Relaxed structures from a DFT study of these cases:
- Si3H8 adsorbed on Si(110), with one H on each top Si atom
- the reaction Si-H* + Si3H8 → Si-SiH3* + SiH3(SiH3) on Si(110), with one H on each top Si atom
- the reaction Si-H* + Si3H8 → Si-SiH2(SiH3)* + SiH4 on Si(110), with one H on each top Si atom
- the reaction Si3H8 → SiH(SiH3)2* + H* (opening one of the surface's Si-Si bonds) on Si(110), with one H on each top Si atom
- the reaction Si3H8 → SiH2(SiH3)* + SiH3* (opening one of the surface's Si-Si bonds) on Si(110), with one H on each top Si atom

They can include metastable forms and reference structures, such as a clean host or a free molecule. Learned potentials proposed many of the starting structures, and made any amorphous part.

A slab (H32Si63), relaxed in r2SCAN+rVV10 with the first 24 atoms held:
95
Lattice="11.531 0 0 0 10.8715 0 0 0 30" pbc="T T F"
H 0 0.874 6
H 3.844 0.874 6
H 7.687 0.874 6
H 1.922 3.203 6
H 5.766 3.203 6
H 9.609 3.203 6
H 0 6.31 6
H 3.844 6.31 6
H 7.687 6.31 6
H 1.922 8.639 6
H 5.766 8.639 6
H 9.609 8.639 6
Si 0 0 7.214
Si 3.844 0 7.214
Si 7.687 0 7.214
Si 1.922 4.077 7.214
Si 5.766 4.077 7.214
Si 9.609 4.077 7.214
Si 0 5.436 7.214
Si 3.844 5.436 7.214
Si 7.687 5.436 7.214
Si 1.922 9.513 7.214
Si 5.766 9.513 7.214
Si 9.609 9.513 7.214
Si 0 1.359 9.128
Si 3.844 1.359 9.13
Si 7.688 1.36 9.128
Si 1.922 2.717 9.129
Si 5.765 2.717 9.129
Si 9.609 2.717 9.128
Si 0 6.795 9.13
Si 3.844 6.795 9.127
Si 7.687 6.795 9.128
Si 1.922 8.154 9.128
Si 5.765 8.153 9.126
Si 9.609 8.154 9.129
Si 0 0.002 11.048
Si 7.687 0.002 11.048
Si 1.922 4.075 11.05
Si 5.765 4.074 11.05
Si 9.609 4.075 11.048
Si 0 5.434 11.049
Si 3.843 5.434 11.044
Si 7.687 5.433 11.045
Si 1.922 9.515 11.046
Si 5.765 9.516 11.041
Si 9.609 9.515 11.048
Si 3.844 0.003 11.052
Si -0.001 1.361 12.969
Si 3.845 1.356 12.98
Si 7.686 1.358 12.972
Si 1.924 2.718 12.973
Si 5.765 2.722 12.976
Si 9.607 2.719 12.97
Si -0.001 6.794 12.967
Si 3.843 6.795 12.96
Si 7.688 6.793 12.962
Si 1.921 8.153 12.962
Si 5.766 8.153 12.954
Si 9.609 8.154 12.966
Si 1.923 4.089 14.883
Si 5.767 4.093 14.889
Si 9.609 4.088 14.88
Si 0 5.43 14.88
Si 3.843 5.434 14.874
Si 7.691 5.436 14.879
Si 1.914 9.515 14.875
Si 5.768 9.514 14.866
Si 9.61 9.517 14.879
Si 3.842 10.851 14.891
Si 7.688 10.859 14.883
Si 11.529 10.864 14.876
H 3.848 0.848 16.108
H 0.001 0.863 16.092
H 7.686 0.865 16.092
H 1.928 3.217 16.097
H 5.763 3.211 16.095
H 9.606 3.215 16.094
H -0.001 6.305 16.093
H 3.83 6.333 16.071
H 7.705 6.327 16.079
H 1.893 8.629 16.079
H 5.774 8.605 16.054
H 9.618 8.64 16.089
H 3.703 8.486 17.728
H 5.944 5.488 17.801
H 7.558 8.672 18.021
H 6.303 10.706 18.338
H 3.739 5.019 18.659
Si 4.975 5.814 18.878
Si 4.541 8.113 18.899
Si 6.537 9.338 18.87
H 3.775 8.456 20.129
H 5.574 5.413 20.178
H 7.08 9.45 20.249

A slab (H32Si63), relaxed in r2SCAN+rVV10 with the first 24 atoms held:
95
Lattice="11.531 0 0 0 10.8715 0 0 0 30" pbc="T T F"
H 0 0.874 6
H 3.844 0.874 6
H 7.687 0.874 6
H 1.922 3.203 6
H 5.766 3.203 6
H 9.609 3.203 6
H 0 6.31 6
H 3.844 6.31 6
H 7.687 6.31 6
H 1.922 8.639 6
H 5.766 8.639 6
H 9.609 8.639 6
Si 0 0 7.214
Si 3.844 0 7.214
Si 7.687 0 7.214
Si 1.922 4.077 7.214
Si 5.766 4.077 7.214
Si 9.609 4.077 7.214
Si 0 5.436 7.214
Si 3.844 5.436 7.214
Si 7.687 5.436 7.214
Si 1.922 9.513 7.214
Si 5.766 9.513 7.214
Si 9.609 9.513 7.214
Si 0 1.359 9.129
Si 3.844 1.359 9.129
Si 7.687 1.359 9.129
Si 1.922 2.717 9.129
Si 5.765 2.717 9.128
Si 9.609 2.717 9.129
Si 0 6.795 9.129
Si 3.844 6.796 9.128
Si 7.687 6.796 9.126
Si 1.922 8.155 9.129
Si 5.765 8.155 9.129
Si 9.609 8.155 9.129
Si -0.001 0.002 11.049
Si 3.844 0.002 11.049
Si 1.921 4.076 11.048
Si 5.765 4.076 11.046
Si 9.609 4.076 11.048
Si 0 5.435 11.047
Si 3.843 5.435 11.045
Si 7.687 5.434 11.041
Si 1.922 9.515 11.048
Si 5.766 9.514 11.049
Si 9.608 9.514 11.048
Si 7.687 0.003 11.051
Si 3.845 1.359 12.971
Si 7.687 1.36 12.973
Si 11.529 1.359 12.97
Si 1.921 2.717 12.969
Si 5.765 2.722 12.97
Si 9.609 2.721 12.972
Si 0 6.796 12.966
Si 3.842 6.796 12.962
Si 7.687 6.793 12.958
Si 1.921 8.156 12.967
Si 5.765 8.153 12.967
Si 9.609 8.153 12.966
Si 1.92 4.086 14.878
Si 5.76 4.094 14.88
Si 9.613 4.091 14.884
Si 0.002 5.434 14.879
Si 3.836 5.434 14.875
Si 7.688 5.429 14.87
Si 1.923 9.522 14.88
Si 5.767 9.515 14.882
Si 9.609 9.516 14.88
Si 3.847 10.861 14.882
Si 7.687 10.86 14.883
Si 11.53 10.862 14.88
H 3.849 0.864 16.095
H 7.686 0.862 16.096
H 11.527 0.863 16.094
H 1.923 3.215 16.093
H 5.754 3.206 16.084
H 9.617 3.213 16.093
H 0.008 6.312 16.089
H 3.823 6.32 16.078
H 7.686 6.338 16.057
H 1.922 8.646 16.092
H 5.768 8.637 16.094
H 9.612 8.637 16.089
H 5.664 5.695 17.72
H 7.87 2.71 17.876
H 9.469 5.905 18.036
H 8.266 7.947 18.496
H 5.665 2.246 18.742
Si 6.9 3.047 18.948
Si 6.463 5.343 18.924
Si 8.473 6.543 18.937
H 5.659 5.712 20.122
H 7.499 2.673 20.256
H 9.033 6.554 20.314

A slab (H32Si63), relaxed in r2SCAN+rVV10 with the first 24 atoms held:
95
Lattice="11.531 0 0 0 10.8715 0 0 0 30" pbc="T T F"
H 0 0.874 6
H 3.844 0.874 6
H 7.687 0.874 6
H 1.922 3.203 6
H 5.766 3.203 6
H 9.609 3.203 6
H 0 6.31 6
H 3.844 6.31 6
H 7.687 6.31 6
H 1.922 8.639 6
H 5.766 8.639 6
H 9.609 8.639 6
Si 0 0 7.214
Si 3.844 0 7.214
Si 7.687 0 7.214
Si 1.922 4.077 7.214
Si 5.766 4.077 7.214
Si 9.609 4.077 7.214
Si 0 5.436 7.214
Si 3.844 5.436 7.214
Si 7.687 5.436 7.214
Si 1.922 9.513 7.214
Si 5.766 9.513 7.214
Si 9.609 9.513 7.214
Si 0 1.359 9.129
Si 3.844 1.359 9.129
Si 7.687 1.359 9.129
Si 1.922 2.717 9.128
Si 5.765 2.717 9.128
Si 9.609 2.717 9.127
Si 0 6.796 9.128
Si 3.844 6.796 9.129
Si 7.687 6.796 9.128
Si 1.922 8.154 9.129
Si 5.765 8.154 9.129
Si 9.609 8.154 9.129
Si -0.001 0 11.049
Si 7.688 0 11.049
Si 1.922 4.078 11.046
Si 5.764 4.078 11.046
Si 9.609 4.079 11.043
Si 0 5.436 11.046
Si 3.843 5.438 11.048
Si 7.687 5.436 11.046
Si 1.921 9.512 11.049
Si 5.766 9.513 11.049
Si 9.609 9.512 11.049
Si 3.843 10.87 11.048
Si 0 1.362 12.967
Si 3.843 1.358 12.967
Si 7.687 1.362 12.967
Si 1.923 2.719 12.965
Si 5.764 2.719 12.965
Si 9.609 2.722 12.962
Si 0 6.792 12.968
Si 3.843 6.796 12.969
Si 7.687 6.792 12.969
Si 1.92 8.154 12.97
Si 5.766 8.154 12.97
Si 9.609 8.152 12.969
Si 1.926 4.081 14.879
Si 5.76 4.081 14.879
Si 9.609 4.082 14.877
Si 0.003 5.422 14.879
Si 3.843 5.429 14.88
Si 7.683 5.421 14.88
Si 1.919 9.523 14.88
Si 5.767 9.523 14.88
Si 9.609 9.526 14.876
Si -0.001 10.868 14.879
Si 3.843 10.863 14.88
Si 7.687 10.868 14.879
H 3.843 0.866 16.092
H 7.688 0.872 16.092
H 11.529 0.872 16.092
H 1.936 3.198 16.084
H 5.75 3.198 16.084
H 9.609 3.185 16.071
H 0.008 6.309 16.084
H 3.843 6.301 16.095
H 7.677 6.308 16.084
H 1.916 8.649 16.094
H 5.77 8.649 16.094
H 9.609 8.652 16.088
H 7.754 3.812 17.815
H 11.471 3.83 17.816
H 9.601 7.046 17.783
H 1.223 5.647 18.746
H 6.454 5.622 18.736
Si 0.005 4.815 18.926
Si 7.678 4.8 18.922
Si 9.602 6.13 18.954
H 0.122 4.068 20.205
H 7.563 4.056 20.203
H 9.598 6.966 20.186

A slab (H32Si63), relaxed in r2SCAN+rVV10 with the first 24 atoms held:
95
Lattice="11.531 0 0 0 10.8715 0 0 0 30" pbc="T T F"
H 0 0.874 6
H 3.844 0.874 6
H 7.687 0.874 6
H 1.922 3.203 6
H 5.766 3.203 6
H 9.609 3.203 6
H 0 6.31 6
H 3.844 6.31 6
H 7.687 6.31 6
H 1.922 8.639 6
H 5.766 8.639 6
H 9.609 8.639 6
Si 0 0 7.214
Si 3.844 0 7.214
Si 7.687 0 7.214
Si 1.922 4.077 7.214
Si 5.766 4.077 7.214
Si 9.609 4.077 7.214
Si 0 5.436 7.214
Si 3.844 5.436 7.214
Si 7.687 5.436 7.214
Si 1.922 9.513 7.214
Si 5.766 9.513 7.214
Si 9.609 9.513 7.214
Si 0 1.359 9.129
Si 3.843 1.36 9.129
Si 7.687 1.36 9.128
Si 1.921 2.718 9.13
Si 5.766 2.718 9.129
Si 9.609 2.718 9.128
Si 0 6.795 9.128
Si 3.844 6.796 9.126
Si 7.687 6.795 9.129
Si 1.921 8.154 9.127
Si 5.765 8.154 9.129
Si 9.609 8.155 9.13
Si 3.843 0.004 11.05
Si 7.686 0.002 11.048
Si 5.765 4.075 11.049
Si 9.609 4.075 11.048
Si 0 5.434 11.045
Si 3.843 5.433 11.041
Si 7.687 5.435 11.048
Si 1.922 9.515 11.044
Si 5.765 9.516 11.046
Si 9.609 9.516 11.049
Si 0 0.003 11.05
Si 1.921 4.075 11.052
Si 0.002 1.36 12.974
Si 3.842 1.357 12.976
Si 7.686 1.358 12.97
Si 1.923 2.723 12.98
Si 5.764 2.719 12.973
Si 9.608 2.716 12.969
Si 3.844 6.797 12.954
Si 7.687 6.795 12.967
Si 11.53 6.796 12.961
Si 1.921 8.154 12.959
Si 5.766 8.156 12.964
Si 9.608 8.155 12.968
Si 1.92 4.1 14.891
Si 5.766 4.09 14.883
Si 9.607 4.085 14.877
Si 3.846 5.436 14.865
Si 7.688 5.432 14.88
Si 11.523 5.434 14.874
Si 1.921 9.515 14.873
Si 5.767 9.514 14.881
Si 9.609 9.519 14.881
Si 0.001 10.86 14.883
Si 3.844 10.856 14.888
Si 7.686 10.861 14.881
H 0.006 0.86 16.098
H 3.839 0.868 16.094
H 7.686 0.863 16.094
H 1.926 3.231 16.108
H 5.76 3.216 16.095
H 9.61 3.214 16.092
H 3.858 6.342 16.054
H 7.694 6.308 16.091
H 11.5 6.32 16.077
H 1.909 8.614 16.068
H 5.778 8.625 16.084
H 9.608 8.644 16.094
H 1.808 6.448 17.684
H 3.977 9.499 17.844
H 5.617 6.321 18.045
H 4.434 4.273 18.515
H 1.725 9.922 18.602
Si 4.619 5.685 18.942
Si 2.587 6.846 18.887
Si 2.967 9.154 18.878
H 1.782 6.485 20.086
H 3.5 9.569 20.202
H 5.162 5.696 20.325

A slab (H32Si63), relaxed in r2SCAN+rVV10 with the first 24 atoms held:
95
Lattice="11.531 0 0 0 10.8715 0 0 0 30" pbc="T T F"
H 0 0.874 6
H 3.844 0.874 6
H 7.687 0.874 6
H 1.922 3.203 6
H 5.766 3.203 6
H 9.609 3.203 6
H 0 6.31 6
H 3.844 6.31 6
H 7.687 6.31 6
H 1.922 8.639 6
H 5.766 8.639 6
H 9.609 8.639 6
Si 0 0 7.214
Si 3.844 0 7.214
Si 7.687 0 7.214
Si 1.922 4.077 7.214
Si 5.766 4.077 7.214
Si 9.609 4.077 7.214
Si 0 5.436 7.214
Si 3.844 5.436 7.214
Si 7.687 5.436 7.214
Si 1.922 9.513 7.214
Si 5.766 9.513 7.214
Si 9.609 9.513 7.214
Si 0 1.358 9.129
Si 3.843 1.359 9.128
Si 7.687 1.359 9.129
Si 1.922 2.718 9.129
Si 5.766 2.717 9.126
Si 9.609 2.717 9.128
Si 0 6.796 9.129
Si 3.844 6.796 9.129
Si 7.688 6.796 9.128
Si 1.922 8.154 9.129
Si 5.765 8.154 9.129
Si 9.609 8.154 9.129
Si 3.844 -0.001 11.047
Si 7.687 -0.001 11.049
Si 1.921 4.078 11.047
Si 5.765 4.08 11.04
Si 9.61 4.078 11.045
Si 0 5.438 11.048
Si 3.843 5.437 11.048
Si 7.688 5.437 11.046
Si 1.923 9.512 11.049
Si 5.765 9.511 11.049
Si 9.609 9.512 11.05
Si 0 10.87 11.049
Si 0 1.358 12.968
Si 3.843 1.361 12.965
Si 7.687 1.361 12.967
Si 1.921 2.718 12.965
Si 5.766 2.721 12.956
Si 9.61 2.718 12.963
Si 0 6.796 12.969
Si 3.844 6.791 12.972
Si 7.687 6.792 12.969
Si 1.923 8.154 12.97
Si 5.765 8.153 12.971
Si 9.607 8.154 12.971
Si 1.919 4.08 14.879
Si 5.765 4.083 14.869
Si 9.614 4.08 14.877
Si 0.001 5.427 14.879
Si 3.84 5.422 14.884
Si 7.691 5.421 14.879
Si 1.923 9.524 14.879
Si 5.765 9.526 14.879
Si 9.606 9.524 14.882
Si -0.001 10.864 14.88
Si 3.843 10.869 14.877
Si 7.686 10.87 14.881
H 0 0.867 16.093
H 3.841 0.876 16.087
H 7.684 0.875 16.093
H 1.911 3.199 16.087
H 5.768 3.174 16.055
H 9.624 3.196 16.082
H -0.001 6.299 16.094
H 3.839 6.301 16.093
H 7.696 6.309 16.083
H 9.602 8.649 16.095
H 1.926 8.651 16.093
H 5.766 8.653 16.092
H 7.743 3.858 17.773
H 3.926 3.853 17.949
H 5.636 6.932 17.862
H 4.985 1.747 18.468
H 7.848 7.316 18.751
Si 4.846 3.164 18.891
Si 6.918 4.254 18.946
Si 6.58 6.567 18.948
H 4.234 3.2 20.245
H 7.656 3.853 20.175
H 5.981 6.976 20.245

A slab (H32Si63), relaxed in r2SCAN+rVV10 with the first 24 atoms held:
95
Lattice="11.531 0 0 0 10.8715 0 0 0 30" pbc="T T F"
H 0 0.874 6
H 3.844 0.874 6
H 7.687 0.874 6
H 1.922 3.203 6
H 5.766 3.203 6
H 9.609 3.203 6
H 0 6.31 6
H 3.844 6.31 6
H 7.687 6.31 6
H 1.922 8.639 6
H 5.766 8.639 6
H 9.609 8.639 6
Si 0 0 7.214
Si 3.844 0 7.214
Si 7.687 0 7.214
Si 1.922 4.077 7.214
Si 5.766 4.077 7.214
Si 9.609 4.077 7.214
Si 0 5.436 7.214
Si 3.844 5.436 7.214
Si 7.687 5.436 7.214
Si 1.922 9.513 7.214
Si 5.766 9.513 7.214
Si 9.609 9.513 7.214
Si 0 1.359 9.128
Si 3.844 1.359 9.129
Si 7.687 1.359 9.13
Si 1.922 2.717 9.128
Si 5.766 2.717 9.128
Si 9.609 2.718 9.128
Si 0 6.795 9.129
Si 3.844 6.796 9.127
Si 7.687 6.796 9.127
Si 1.922 8.154 9.129
Si 5.766 8.155 9.129
Si 9.609 8.154 9.129
Si -0.001 0.001 11.048
Si 3.845 0.001 11.049
Si 1.922 4.076 11.048
Si 5.765 4.076 11.048
Si 9.609 4.076 11.047
Si 0 5.435 11.048
Si 3.844 5.435 11.043
Si 7.687 5.434 11.043
Si 1.922 9.515 11.047
Si 5.767 9.513 11.05
Si 9.608 9.514 11.048
Si 7.687 0.003 11.051
Si -0.001 1.359 12.968
Si 3.846 1.358 12.972
Si 7.686 1.359 12.975
Si 1.922 2.716 12.968
Si 5.764 2.722 12.972
Si 9.609 2.719 12.969
Si 0.001 6.797 12.965
Si 3.842 6.797 12.959
Si 7.687 6.791 12.962
Si 1.922 8.157 12.966
Si 5.766 8.152 12.968
Si 9.608 8.153 12.966
Si 1.919 4.086 14.876
Si 5.756 4.095 14.882
Si 9.615 4.088 14.88
Si 0.002 5.434 14.877
Si 3.833 5.437 14.87
Si 7.688 5.423 14.873
Si 1.924 9.521 14.879
Si 5.768 9.514 14.885
Si 9.612 9.517 14.878
Si 0.001 10.862 14.878
Si 3.848 10.861 14.883
Si 7.689 10.859 14.886
H 3.851 0.864 16.096
H 7.687 0.863 16.099
H 11.53 0.864 16.092
H 1.924 3.217 16.093
H 5.742 3.211 16.088
H 9.628 3.21 16.088
H 0.006 6.308 16.09
H 3.813 6.326 16.071
H 7.69 6.324 16.067
H 1.921 8.646 16.091
H 5.767 8.633 16.095
H 9.619 8.637 16.086
H 5.583 5.883 17.726
H 7.922 3.033 17.82
H 9.424 6.278 18.099
H 8.075 8.264 18.311
H 5.819 2.448 18.85
Si 6.423 5.594 18.919
Si 8.35 6.926 18.895
Si 7.009 3.332 18.951
H 5.618 5.917 20.129
H 7.72 3.027 20.22
H 8.847 7.107 20.284

A slab (H28Si62), relaxed in r2SCAN+rVV10 with the first 24 atoms held:
90
Lattice="11.531 0 0 0 10.8715 0 0 0 30" pbc="T T F"
H 0 0.874 6
H 3.844 0.874 6
H 7.687 0.874 6
H 1.922 3.203 6
H 5.766 3.203 6
H 9.609 3.203 6
H 0 6.31 6
H 3.844 6.31 6
H 7.687 6.31 6
H 1.922 8.639 6
H 5.766 8.639 6
H 9.609 8.639 6
Si 0 0 7.214
Si 3.844 0 7.214
Si 7.687 0 7.214
Si 1.922 4.077 7.214
Si 5.766 4.077 7.214
Si 9.609 4.077 7.214
Si 0 5.436 7.214
Si 3.844 5.436 7.214
Si 7.687 5.436 7.214
Si 1.922 9.513 7.214
Si 5.766 9.513 7.214
Si 9.609 9.513 7.214
Si -0.001 1.36 9.128
Si 3.846 1.36 9.127
Si 7.687 1.358 9.13
Si 1.922 2.718 9.127
Si 5.768 2.72 9.13
Si 9.607 2.719 9.127
Si 3.845 6.795 9.128
Si 7.687 6.792 9.139
Si 11.529 6.797 9.125
Si 1.923 8.151 9.127
Si 5.767 8.152 9.127
Si 9.607 8.154 9.128
Si 1.919 4.086 11.039
Si 9.605 4.079 11.044
Si 3.845 5.437 11.048
Si 11.527 5.438 11.041
Si 1.924 9.508 11.045
Si 5.767 9.507 11.047
Si 9.609 9.511 11.046
Si 0.003 10.867 11.043
Si 3.845 10.868 11.043
Si 7.687 10.867 11.048
Si 5.769 4.079 11.05
Si 7.687 5.444 11.075
Si 3.835 1.374 12.948
Si 9.608 2.704 12.949
Si 7.685 1.346 12.973
Si 0.005 1.36 12.956
Si 1.918 2.73 12.955
Si 5.768 2.714 12.963
Si 0 6.792 12.962
Si 3.844 6.793 12.97
Si 7.691 6.803 13.013
Si 1.922 8.152 12.968
Si 5.762 8.157 12.974
Si 9.613 8.158 12.971
Si 0 0.006 14.872
Si 3.821 0.023 14.857
Si 1.931 4.084 14.876
Si 5.784 4.08 14.872
Si 9.615 4.06 14.857
Si 0.001 5.416 14.864
Si 3.859 5.423 14.879
Si 7.71 5.425 14.932
Si 1.916 9.53 14.872
Si 5.728 9.545 14.868
Si 9.618 9.529 14.877
Si 7.679 10.851 14.893
H 0.005 0.881 16.084
H 3.822 0.893 16.073
H 7.683 0.861 16.101
H 1.923 3.204 16.084
H 5.777 3.209 16.088
H 9.621 3.175 16.061
H 3.858 6.298 16.092
H 11.524 6.303 16.066
H 9.666 8.648 16.084
H 1.926 8.665 16.092
H 5.641 8.681 16.079
Si 7.68 6.404 17.087
H 7.443 7.869 17.072
H 6.513 5.782 17.779
H 10.225 4.741 18.167
H 10.56 7.132 18.247
Si 9.568 6.044 18.436
H 9.118 6.061 19.853

A slab (H28Si62), relaxed in r2SCAN+rVV10 with the first 24 atoms held:
90
Lattice="11.531 0 0 0 10.8715 0 0 0 30" pbc="T T F"
H 0 0.874 6
H 3.844 0.874 6
H 7.687 0.874 6
H 1.922 3.203 6
H 5.766 3.203 6
H 9.609 3.203 6
H 0 6.31 6
H 3.844 6.31 6
H 7.687 6.31 6
H 1.922 8.639 6
H 5.766 8.639 6
H 9.609 8.639 6
Si 0 0 7.214
Si 3.844 0 7.214
Si 7.687 0 7.214
Si 1.922 4.077 7.214
Si 5.766 4.077 7.214
Si 9.609 4.077 7.214
Si 0 5.436 7.214
Si 3.844 5.436 7.214
Si 7.687 5.436 7.214
Si 1.922 9.513 7.214
Si 5.766 9.513 7.214
Si 9.609 9.513 7.214
Si -0.001 1.36 9.128
Si 3.845 1.36 9.127
Si 7.687 1.359 9.129
Si 1.922 2.718 9.128
Si 5.768 2.72 9.128
Si 9.607 2.72 9.129
Si 3.845 6.795 9.127
Si 7.688 6.792 9.138
Si 11.529 6.796 9.126
Si 1.922 8.151 9.126
Si 5.767 8.152 9.127
Si 9.608 8.153 9.128
Si 1.919 4.085 11.041
Si 5.768 4.082 11.044
Si 9.606 4.079 11.049
Si 3.844 5.438 11.047
Si 11.527 5.44 11.045
Si 1.923 9.508 11.044
Si 5.766 9.508 11.047
Si 9.609 9.51 11.048
Si 0.003 10.865 11.043
Si 3.844 10.867 11.042
Si 7.687 10.867 11.046
Si 7.688 5.444 11.073
Si 3.836 1.368 12.949
Si 0.007 1.356 12.957
Si 7.685 1.351 12.966
Si 1.919 2.726 12.956
Si 5.765 2.713 12.95
Si 9.613 2.702 12.954
Si 0 6.795 12.967
Si 3.844 6.794 12.971
Si 7.69 6.804 13.01
Si 1.922 8.154 12.969
Si 5.763 8.158 12.974
Si 9.613 8.159 12.975
Si 0.001 0.004 14.875
Si 3.827 0.018 14.862
Si 1.923 4.083 14.874
Si 5.771 4.073 14.859
Si 9.611 4.064 14.859
Si 3.851 5.42 14.878
Si 7.695 5.417 14.922
Si 11.529 5.42 14.871
Si 1.919 9.529 14.874
Si 5.739 9.545 14.87
Si 9.612 9.535 14.879
Si 7.678 10.864 14.887
H 0.007 0.883 16.084
H 3.827 0.892 16.076
H 7.68 0.875 16.094
H 1.92 3.204 16.083
H 5.763 3.184 16.061
H 9.619 3.2 16.081
H 0.004 6.296 16.082
H 3.862 6.293 16.092
H 1.93 8.662 16.092
H 5.68 8.68 16.083
H 9.636 8.661 16.091
Si 7.87 6.318 17.09
H 7.262 7.661 17.273
H 9.316 6.425 17.43
H 7.418 3.441 18.359
H 5.404 4.772 18.373
Si 6.875 4.806 18.576
H 7.152 5.213 19.978

A slab (H26Si61), relaxed in r2SCAN+rVV10 with the first 24 atoms held:
87
Lattice="11.531 0 0 0 10.8715 0 0 0 30" pbc="T T F"
H 0 0.874 6
H 3.844 0.874 6
H 7.687 0.874 6
H 1.922 3.203 6
H 5.766 3.203 6
H 9.609 3.203 6
H 0 6.31 6
H 3.844 6.31 6
H 7.687 6.31 6
H 1.922 8.639 6
H 5.766 8.639 6
H 9.609 8.639 6
Si 0 0 7.214
Si 3.844 0 7.214
Si 7.687 0 7.214
Si 1.922 4.077 7.214
Si 5.766 4.077 7.214
Si 9.609 4.077 7.214
Si 0 5.436 7.214
Si 3.844 5.436 7.214
Si 7.687 5.436 7.214
Si 1.922 9.513 7.214
Si 5.766 9.513 7.214
Si 9.609 9.513 7.214
Si 3.844 1.359 9.128
Si 7.689 1.357 9.129
Si 11.529 1.358 9.129
Si 1.921 2.717 9.128
Si 5.767 2.717 9.127
Si 9.609 2.718 9.13
Si 3.844 6.798 9.126
Si 7.688 6.797 9.127
Si 11.529 6.796 9.127
Si 1.92 8.153 9.127
Si 5.767 8.155 9.128
Si 9.609 8.157 9.137
Si 11.527 0 11.049
Si 1.925 4.082 11.042
Si 5.765 4.08 11.042
Si 9.608 4.081 11.047
Si 0 5.437 11.045
Si 3.845 5.44 11.044
Si 7.688 5.439 11.045
Si 1.918 9.511 11.045
Si 5.767 9.512 11.048
Si 3.841 10.865 11.041
Si 7.69 10.869 11.049
Si 9.609 9.506 11.071
Si 3.84 1.35 12.957
Si 0.002 1.375 12.956
Si 7.688 1.364 12.962
Si 1.928 2.72 12.956
Si 5.758 2.708 12.95
Si 9.607 2.73 12.972
Si 0.005 6.79 12.969
Si 3.844 6.795 12.968
Si 7.683 6.791 12.971
Si 9.612 8.143 13.003
Si 1.922 8.155 12.966
Si 5.766 8.155 12.97
Si 0 0.009 14.858
Si 1.924 4.074 14.872
Si 5.748 4.059 14.862
Si 9.602 4.095 14.89
Si 0.008 5.42 14.876
Si 3.841 5.421 14.874
Si 7.657 5.408 14.869
Si 1.918 9.528 14.872
Si 5.773 9.527 14.878
Si 9.619 9.523 14.914
Si 3.845 10.864 14.875
Si 7.697 10.87 14.869
H 0.001 0.87 16.081
H 3.842 0.871 16.084
H 7.698 0.867 16.086
H 1.927 3.198 16.083
H 5.75 3.188 16.076
H 9.605 3.215 16.099
H 0.047 6.301 16.084
H 3.851 6.288 16.091
H 7.588 6.276 16.079
H 1.916 8.652 16.084
H 5.78 8.654 16.093
Si 9.74 8.586 17.074
H 9.349 7.163 17.186
H 11.131 8.733 17.578
H 8.841 9.394 17.942

A slab (H32Si63), relaxed in r2SCAN+rVV10 with the first 24 atoms held:
95
Lattice="11.531 0 0 0 10.8715 0 0 0 30" pbc="T T F"
H 0 0.874 6
H 3.844 0.874 6
H 7.687 0.874 6
H 1.922 3.203 6
H 5.766 3.203 6
H 9.609 3.203 6
H 0 6.31 6
H 3.844 6.31 6
H 7.687 6.31 6
H 1.922 8.639 6
H 5.766 8.639 6
H 9.609 8.639 6
Si 0 0 7.214
Si 3.844 0 7.214
Si 7.687 0 7.214
Si 1.922 4.077 7.214
Si 5.766 4.077 7.214
Si 9.609 4.077 7.214
Si 0 5.436 7.214
Si 3.844 5.436 7.214
Si 7.687 5.436 7.214
Si 1.922 9.513 7.214
Si 5.766 9.513 7.214
Si 9.609 9.513 7.214
Si 0.008 1.371 9.119
Si 3.85 1.363 9.126
Si 7.679 1.366 9.124
Si 1.931 2.721 9.125
Si 9.605 2.715 9.126
Si 3.849 6.79 9.134
Si 7.683 6.785 9.147
Si 11.525 6.792 9.118
Si 1.918 8.142 9.119
Si 5.767 8.151 9.126
Si 9.604 8.151 9.12
Si 5.768 2.733 9.157
Si 0.011 0.022 11.035
Si 7.674 0.011 11.04
Si 1.926 4.076 11.045
Si 9.601 4.068 11.047
Si 11.525 5.419 11.021
Si 1.914 9.499 11.03
Si 5.76 9.512 11.038
Si 9.614 9.559 10.998
Si 3.825 10.853 11.025
Si 5.771 4.071 11.117
Si 3.851 5.427 11.055
Si 7.694 5.439 11.095
Si 11.521 6.806 12.902
Si 1.932 8.115 12.93
Si 9.652 8.222 12.9
Si 3.816 1.313 12.95
Si 7.683 1.334 12.987
Si 0.004 1.389 12.955
Si 1.926 2.737 12.974
Si 5.747 2.661 13.028
Si 9.587 2.72 12.974
Si 3.875 6.773 12.977
Si 7.75 6.871 12.978
Si 5.783 8.155 12.957
Si 0.035 0.016 14.849
Si 11.469 5.475 14.813
Si 1.89 9.455 14.838
Si 9.658 9.55 14.829
Si 3.805 10.777 14.842
Si 1.829 4.146 14.864
Si 9.579 4.112 14.869
Si 3.775 5.436 14.91
Si 5.755 9.496 14.874
Si 7.694 10.825 14.891
Si 7.908 5.737 15.03
Si 5.095 3.514 15.137
H 6.543 5.158 15.205
H 3.937 2.585 15.326
H 11.494 6.363 16.013
H 9.762 8.644 16.007
H 3.733 0.685 16.108
H 7.722 0.848 16.09
H 0.062 0.863 16.08
H 1.768 3.304 16.097
H 9.654 3.273 16.102
H 3.844 6.308 16.121
H 1.859 8.594 16.06
H 5.706 8.596 16.063
Si 8.241 6.781 17.128
Si 6.089 3.225 17.248
H 7.572 3.311 17.24
H 7.687 8.15 17.245
H 9.677 6.798 17.495
H 5.773 0.038 17.766
H 5.583 4.375 18.052
H 7.529 5.913 18.1
Si 5.393 1.317 18.416
H 3.919 1.349 18.593
H 6.027 1.361 19.761
